Simulation summary

Within r2SCAN+D4, B2NP (P-6m2) is found to have a CBM effective mass of 0.12 m_e. Rb2Ni3S4 (Fmmm) (-2.25% uniaxial strain along [010], other dimensions held) was studied in vdW-DF-cx, where its CBM effective mass equals 1.10 m_e. Within rev-vdW-DF2, ZrSiC2 (P3m1) (remark: doubtful) is found to have a CBM effective mass of 0.79 m_e. K4LiGaF8 (C2/m) was studied in DFT-PBE, where its CBM effective mass equals 0.76 m_e. GaAl4P4As (R3m) was studied in r2SCAN+D4, where its CBM effective mass equals 0.33 m_e. Ag2O3 (Fdd2) was studied in DFT-PBEsol (remark: doubtful: the result may have an error that comes from the set-up or the analysis), where its CBM effective mass equals 0.92 m_e. Within DFT-PBEsol, Ruddlesden-Popper Sr2SnO4 (I4/mmm) (+2% equibiaxial strain in (100), other strain components zero) is found to have a CBM effective mass of 0.34 m_e. Within r2SCAN+D3(BJ), WMoSe2Te2 (P-6m2) (under biaxial strain of +1.5% in the (0001) plane) (remark: doubtful: the gap is so narrow that the bands may be inverted) is found to have a CBM effective mass of 0.61 m_e.